First-principles data

ZrFeRhGa (F-43m) was studied in MACE-MPA-0 (machine-learned potential), where its longitudinal sound velocity v_l (polycrystalline) equals 5.307 km s⁻¹, its polycrystalline transverse sound velocity equals 2.710 km s⁻¹ and its Debye temperature derived from elastic moduli equals 366.0 K.
Na2PdPtP2S8 (Fmmm) was studied in HSE06 hybrid DFT, where its longitudinal sound velocity v_l (polycrystalline) equals 3.364 km s⁻¹, its polycrystalline transverse sound velocity equals 1.894 km s⁻¹ and its Debye temperature derived from elastic moduli equals 215.9 K.
Within DFT-LDA, Cu2GaBSe4 (I-4) is found to have a longitudinal sound velocity v_l (polycrystalline) of 5.002 km s⁻¹, a polycrystalline transverse sound velocity of 2.652 km s⁻¹ and a Debye temperature derived from elastic moduli of 333.8 K.
Within GGA-PBEsol, TiMnCoGe (F-43m) is found to have a longitudinal sound velocity v_l (polycrystalline) of 6.842 km s⁻¹, a polycrystalline transverse sound velocity of 3.833 km s⁻¹ and a Debye temperature derived from elastic moduli of 557.4 K.
Within PET-OMat-S (machine-learned potential), Cu6Zn2N (Fm-3m) is found to have a longitudinal sound velocity v_l (polycrystalline) of 4.534 km s⁻¹, a polycrystalline transverse sound velocity of 1.921 km s⁻¹ and a Debye temperature derived from elastic moduli of 282.4 K.
CaZnAl (C2/m) was studied in GGA-PBEsol, where its longitudinal sound velocity v_l (polycrystalline) equals 5.377 km s⁻¹, its polycrystalline transverse sound velocity equals 3.181 km s⁻¹ and its Debye temperature derived from elastic moduli equals 380.5 K.
Within SG4, Pt6CuSb (Fm-3m) is found to have a longitudinal sound velocity v_l (polycrystalline) of 4.260 km s⁻¹, a polycrystalline transverse sound velocity of 1.914 km s⁻¹ and a Debye temperature derived from elastic moduli of 259.6 K.
MgZrFe4 (F-43m) was studied in PET-OMat-S (machine-learned potential), where its longitudinal sound velocity v_l (polycrystalline) equals 5.461 km s⁻¹, its polycrystalline transverse sound velocity equals 3.346 km s⁻¹ and its Debye temperature derived from elastic moduli equals 460.4 K.
Within r2SCAN meta-GGA, FeAu3 (Pmmn) is found to have a longitudinal sound velocity v_l (polycrystalline) of 3.444 km s⁻¹, a polycrystalline transverse sound velocity of 1.374 km s⁻¹ and a Debye temperature derived from elastic moduli of 182.2 K.
Sc3InO (Pmmm) was studied in GGA-PBEsol, where its longitudinal sound velocity v_l (polycrystalline) equals 5.717 km s⁻¹, its polycrystalline transverse sound velocity equals 3.198 km s⁻¹ and its Debye temperature derived from elastic moduli equals 408.2 K.
Within GGA-PBEsol, Li2Ga2S2TeSe (C2) is found to have a longitudinal sound velocity v_l (polycrystalline) of 4.042 km s⁻¹, a polycrystalline transverse sound velocity of 2.180 km s⁻¹ and a Debye temperature derived from elastic moduli of 256.4 K.
Within GGA-PBEsol, MgCd2HgSSe3 (Pm) is found to have a longitudinal sound velocity v_l (polycrystalline) of 3.622 km s⁻¹, a polycrystalline transverse sound velocity of 1.662 km s⁻¹ and a Debye temperature derived from elastic moduli of 186.1 K.
Within r2SCAN meta-GGA, Mg3HfZr5 (Cm) is found to have a longitudinal sound velocity v_l (polycrystalline) of 4.902 km s⁻¹, a polycrystalline transverse sound velocity of 2.865 km s⁻¹ and a Debye temperature derived from elastic moduli of 330.9 K.
CoGaSn (F-43m) was studied in SevenNet-l3i5 (machine-learned potential), where its longitudinal sound velocity v_l (polycrystalline) equals 4.088 km s⁻¹, its polycrystalline transverse sound velocity equals 1.750 km s⁻¹ and its Debye temperature derived from elastic moduli equals 226.2 K.
Within GGA-PBEsol, Rh6Cu3SnSi2 (Immm) is found to have a longitudinal sound velocity v_l (polycrystalline) of 5.712 km s⁻¹, a polycrystalline transverse sound velocity of 2.776 km s⁻¹ and a Debye temperature derived from elastic moduli of 394.7 K.
Within GGA-PBEsol, Ba2Au3Si (Pmm2) is found to have a longitudinal sound velocity v_l (polycrystalline) of 2.978 km s⁻¹, a polycrystalline transverse sound velocity of 1.460 km s⁻¹ and a Debye temperature derived from elastic moduli of 163.4 K.